Task: estimate the r2SCAN result for La3Pt2P4 (space group C2/m).
Answer: mean atomic volume 21.0 Å³ per atom